When the gas-phase dissociative electron attachment e⁻ + GaH2Me → GaHMe⁻ + H is calculated with r2SCAN-D4//ωB97X-D3(BJ) (remark: not checked against measurements), the thermochemical threshold energy at 0 K is 2.37 eV.
We ran RPBE on r2SCAN geometries on interstitial Si in V2AlC (P63/mmc) (remark: not checked against measurements) and found that its solution energy (against bulk Si) is 2.87 eV.
When one Kr atom in amorphous Si2N2O (at one cell's bottleneck, in a ring of 6 Si, 5 N and 1 O atoms, centred 1.81 Å from the nearest atom of the undisturbed glass, closest contact Kr to N 2.46 Å, at the transition state) is calculated with r2SCAN+rVV10 (remark: a learned potential made the glass), the harmonic wavenumber of the guest with the glass held still (highest mode) is 280 cm-1 and the harmonic wavenumber of the guest with the glass held still (2nd highest mode) is 180 cm-1.
We ran PW6B95-D3(BJ)//ωB97X-D3(BJ) on the gas-phase reaction Ru(EtCp)(dmpd) + Si(OH)4 → Ru(OSi(OH)3)(EtCp) + Hdmpd (second reactant: a molecular model of a silanol, in a model with no Si-H; surface modeled: silica; Hdmpd: 2,4-dimethyl-1,3-pentadiene, dmpd: 2,4-dimethylpentadienyl) (remark: not checked against measurements; the new group bends back onto the metal, which a surface may not allow) and found that its reaction enthalpy at 298 K is 140.0 kJ/mol.
We ran r2SCAN ΔSCF on Ti on Ga's site in wurtzite GaN (P63mc) (charge +1, atom: N with 1 Ti at 1.93 Å and 3 Ga at 1.99 Å, 1.9 Å from the defect) (remark: such values missed their lab check) and found that its core-level N 1s binding-energy shift (relative to the perfect crystal) is 0.50 eV, its initial-state part of the N 1s shift (relative to the perfect crystal) is 0.60 eV and its final-state (screening) part of the N 1s shift (relative to the perfect crystal) is -0.10 eV.
We ran r²SCAN on the hydrogen-oxygen pair (H_i–O_i) in cubic indium oxide (most stable geometry for each charge state) (remark: not checked against measurements) and found that its relaxation volume (charge +1, Fermi level at the valence band top) is 11.6 Å³, its relaxation volume (charge +1, Fermi level at the conduction band bottom) is 17.0 Å³, its slope of the formation energy with tensile biaxial strain in the (001) plane (charge +1, Fermi level at the valence band top, minimum over orientations) is -168 meV/%, its slope of the formation energy with tensile biaxial strain in the (001) plane (charge +1, Fermi level at the valence band top, maximum over orientations) is -70 meV/%, its slope of the formation energy with tensile strain under uniaxial stress along [110] (charge +1, Fermi level at the valence band top, minimum over orientations) is -65 meV/% and its slope of the formation energy with tensile strain under uniaxial stress along [110] (charge +1, Fermi level at the valence band top, maximum over orientations) is -21 meV/%.
When the symmetric (332)[1-10] tilt boundary of a β-Sn bicrystal is calculated with PBEsol (remark: the same calculation in r2SCAN missed its lab check; sensitive to the k-points), the grain boundary energy is 0.285 J/m².
We ran r2SCAN on r2SCAN+rVV10 geometries on the reaction Hf-O + CH3OH → Hf-OCH3 + H-O of one molecule with one Hf-O bond in vitreous HfO2 (attack at the Hf of one HfO7 unit, on a typical 2.17 Å bond whose leaving O is shared by 4 Hf at 101°, 106° and 130° to it) (remark: the same calculation in r2SCAN+rVV10 missed its lab check on reaction energies; a learned potential made the glass; other bonds change too; the search is unsure in glasses with a metal; the attacked bond doesn't fully break) and found that its reaction energy (from the free gas and the empty glass, negative if favourable) is 3.39 eV.
When the electron-induced dipolar dissociation of gaseous TeOCl2 into O⁻ and TeCl2⁺ is calculated with PBE0-D3(BJ)//ωB97X-D3(BJ) (remark: not checked against measurements), the thermochemical threshold energy at 0 K is 10.97 eV.
When the reaction CHCHCHCCCHO* + O* → CCHCHCCCHO* + OH* on Rh(211) is calculated with rev-vdW-DF2, the C-H distance in the transition state (breaking bond) is 1.36 Å, the H-O distance in the transition state (forming bond) is 1.26 Å, the magnitude of the transition state's imaginary frequency (rigid slab) is 1486 cm-1, the net Bader charge on the adsorbate in the transition state is -1.44 e and the zero-point correction to the forward barrier is -0.12 eV.
When the bond-breaking step that turns adsorbed CH2OH into adsorbed HCHO plus hydrogen adatom on Al/Rh-terminated RhAl(110) is calculated with harmonic transition-state theory on optB88-vdW//rev-vdW-DF2 (remark: the same calculation in rev-vdW-DF2 missed its lab check on barriers), the log10 of the forward rate constant in s⁻¹ (200 °C) is 8.9, the log10 of the forward rate constant in s⁻¹ (300 °C) is 9.6, the log10 of the forward rate constant in s⁻¹ (400 °C) is 10.1 and the log10 of the backward rate constant in s⁻¹ (300 °C, per site at unit coverages) is 5.6.
We ran r²SCAN on copper (Fm-3m, #225) (under uniaxial tension along [210], all other stress components relaxed) and found that its lowest phonon frequency (over a small supercell's wavevectors without the translations, negative if imaginary, at 7.5% tensile strain) is 1.59 THz.
When the gas-phase dissociative electron attachment e⁻ + WF5(OtBu) → WF4(OtBu) + F⁻ is calculated with ωB97M-V//ωB97X-D3(BJ) (remark: not checked against measurements), the thermochemical threshold energy at 0 K is 1.60 eV.
We ran RPBE//rev-vdW-DF2 on the reaction Mo((CH3)3CN)2* → Mo((CH3)3CN)* + (CH3)3CN* on Si-terminated tetragonal MoSi2(112) (remark: the saddle has no imaginary mode on a rigid slab; a much lower path may exist) and found that its activation barrier from the adsorbed reactant is 1.39 eV.
We ran ωB97M-V//ωB97X-D3(BJ) on the gas-phase ion-pair formation e⁻ + SnCl2(OtBu) → SnCl2⁻ + OtBu⁺ (rearranged) + e⁻ (remark: not checked against measurements) and found that its thermochemical threshold energy at 0 K is 5.64 eV.
We ran r2SCAN-D4//ωB97X-D3(BJ) on the gas-phase ion-pair formation e⁻ + Co(MeCp)(CO) → Co(MeCp)⁻ + CO⁺ + e⁻ (remark: not checked against measurements) and found that its thermochemical threshold energy at 0 K is 15.52 eV.
When a technetium-for-silicon substitution in alpha-quartz silica (most stable geometry for each charge state) is calculated with DD-r2SCAN (remark: the spin is unsure; the supercell may bias an open shell's anisotropy; not checked against measurements), the lowest principal value of the elastic dipole (positive if it expands the crystal) (charge 0) is 0.7 eV, the middle principal value of the elastic dipole (positive if it expands the crystal) (charge 0) is 2.2 eV and the highest principal value of the elastic dipole (positive if it expands the crystal) (charge 0) is 5.3 eV.
We ran ωB97X-D3(BJ) on gaseous VOF (name: fluorooxovanadium) and found that its Hirshfeld charge on the V atom is 0.74 e, its Hirshfeld charge on the O atom is -0.41 e, its Hirshfeld charge on the F atom is -0.34 e, its Hirshfeld spin population on the V atom is 2.12, its Hirshfeld spin population on the O atom is -0.14 and its Hirshfeld spin population on the F atom is 0.01.
We ran transition-state theory on r2SCAN+rVV10 on the reaction Si-O + HF → Si-F + H-O of one molecule with one Si-O bond in B-doped silica glass with B/Si = 4/15 (simulated as Si30B8O72) (for one representative 1.61 Å Si–O bond, attacked Si coordinated by 4 O, leaving O by 2 Si, Si–O–Si angle 148°) (remark: not checked against measurements; the glass is a bond-switching model; may be several orders of magnitude too high; no tunnelling or back reaction) and found that its log10 of the rate constant in s⁻¹ (once the molecule is beside the bond, 25 °C) is -10.7 and its log10 of the rate per bond in s⁻¹ (in equilibrium with the gas at 1 bar, 25 °C) is -11.0.
When the reaction Ru(Me-amd)* + O* → Ru(CH3NC(CH3)NCH2)* + OH* on Ru(10-11) (Me-amd: N,N'-dimethylacetamidinate) is calculated with optB88-vdW//rev-vdW-DF2 (remark: this method puts whole depositions too far uphill), the reaction energy (each species adsorbed separately) is 0.24 eV.
We ran transition-state theory on ωB97M-V//r2SCAN+rVV10 on the reaction N-H* + Hf(MeCp)2Me(OMe) → N-Hf(MeCp)2Me* + MeOH (Hf(MeCp)2Me(OMe) = methoxo(methyl)bis(methylcyclopentadienyl)hafnium) at a full inhibitor layer of acetic acid (bound by AcOH + NH2* → C2H3O2* + NH3; 4.3 per nm²) on a-Si3N4 with an areal density of 4.3 per nm² for NH2 and 4.3 per nm² for NH (in-plane cell area 1.16 nm², pressure of the gas 10 Pa) (remark: not checked against measurements; a spectator ligand has slipped on or left its metal; its edge-sharing tetrahedra may be unusually reactive; one patch of a glass that a learned potential made; the slab has a lower form; with estimated vibrations) and found that its Arrhenius activation energy of the reaction from the adsorbed state (250 °C) is 2.28 eV, its log10 of the rate constant of the reaction from the adsorbed state in s⁻¹ (250 °C) is -12.2, its log10 of the reverse rate constant in s⁻¹ (250 °C) is 9.7, its Arrhenius activation energy of desorption of the gaseous product (250 °C) is 0.74 eV, its log10 of the rate constant of desorption of the gaseous product in s⁻¹ (250 °C) is 11.6 and its log10 of the reaction probability per collision (250 °C) is -22.5.
When one N atom replacing one O atom in amorphous Ga-Zn oxide (Ga:Zn atomic ratio 1:2) (O site with Ga–O = 1.87 Å and Zn–O = 1.99, 2.20, 2.21 Å before defect formation, E_F = E_CBM, chemical potentials from ½N2 and ½O2) is calculated with HSE06 (remark: a learned potential made the glass; not checked against measurements, and a related check on crystals missed; one site in one model), the formation energy (charge +1) is 6.03 eV and the formation energy (charge -1) is 3.13 eV.
When the gas-phase dissociation SnMe2F → SnMe2 + F is calculated with CCSD(T)//ωB97X-D3(BJ) (remark: not checked against measurements), the bond dissociation energy at 0 K is 4.01 eV.
When NiSi (Pnma) (MnP-type structure, axes b < a < c, in shear on (100) along [010], other stresses relaxed) is calculated with RPBE (remark: not checked against measurements; the structure may change to another form before the highest stress; not well converged with the k-mesh, so an early peak may not be real), the engineering shear strain at the peak stress is 15.8 %.